FePd6Ag (Fm-3m) | DFT (r2SCAN) | crystallographic density D_x 11.16 g/cm3 | E_hull (compound itself excluded from the hull) 58 meV per atom | atomisation energy per atom 4.08 eV atom⁻¹ | N(E_F) 0.82 per eV per atom
La2Rh3C2 (Cm) | DFT (r2SCAN) | crystallographic density D_x 8.06 g/cm3 | E_hull (compound itself excluded from the hull) 146 meV per atom | atomisation energy per atom 6.05 eV atom⁻¹ | N(E_F) 0.74 per eV per atom
TaCo3Ru4 (Im-3m) | DFT (r2SCAN) | crystallographic density D_x 11.54 g/cm3 | E_hull (compound itself excluded from the hull) 175 meV per atom | atomisation energy per atom 5.87 eV atom⁻¹ | N(E_F) 0.66 per eV per atom
AlMoO3 (R-3) | DFT (r2SCAN) | crystallographic density D_x 5.83 g/cm3 | E_hull (compound itself excluded from the hull) 54 meV per atom | atomisation energy per atom 6.10 eV atom⁻¹
CoNi4GeTe2 (R3m) | DFT (r2SCAN) | crystallographic density D_x 8.22 g/cm3 | E_hull (compound itself excluded from the hull) 187 meV per atom | atomisation energy per atom 4.00 eV atom⁻¹ | N(E_F) 0.67 per eV per atom
Sc7Zr2S11 (P-1) | r2SCAN+rVV10 | crystallographic density D_x 3.71 g/cm3 | E_hull (compound itself excluded from the hull) 36 meV per atom | atomisation energy per atom 5.90 eV atom⁻¹ | N(E_F) 0.25 per eV per atom
Cu2GaGe (P21) | DFT (r2SCAN) | crystallographic density D_x 7.54 g/cm3 | E_hull (compound itself excluded from the hull) 171 meV per atom | atomisation energy per atom 3.54 eV atom⁻¹ | N(E_F) 0.25 per eV per atom
Cu4FeAl3O8 (R-3m) | r2SCAN+U | crystallographic density D_x 5.22 g/cm3 | E_hull (compound itself excluded from the hull) 14 meV per atom
LaPt (P6_3/mmc) | DFT (r2SCAN) | crystallographic density D_x 10.42 g/cm3 | atomisation energy per atom 6.02 eV atom⁻¹ | N(E_F) 0.574 per eV per atom
Zr4V3CrAs4 (Pm) | DFT (PBEsol) | crystallographic density D_x 7.54 g/cm3 | E_hull (compound itself excluded from the hull) 33 meV per atom | N(E_F) 0.58 per eV per atom
La2Fe3Si4 (Cmcm) | DFT (r2SCAN) | crystallographic density D_x 5.79 g/cm3 | E_hull (compound itself excluded from the hull) 18 meV per atom | atomisation energy per atom 5.03 eV atom⁻¹ | N(E_F) 0.48 per eV per atom
TaSi (Pnma) | DFT (r2SCAN) | crystallographic density D_x 11.45 g/cm3 | E_hull (compound itself excluded from the hull) 150 meV per atom | atomisation energy per atom 6.74 eV atom⁻¹ | N(E_F) 0.47 per eV per atom